dissociation of adsorbed COOH into CO2* and H* on Si-terminated CoSi2(111) by rev-vdW-DF2 → O–H distance in the transition state, breaking bond 1.40 Å, magnitude of the imaginary frequency at the transition state in the rigid-slab approximation 1328 cm^-1, q_Bader(ads) at the TS -1.14 e, zero-point vibrational energy correction to the forward reaction barrier -0.19 eV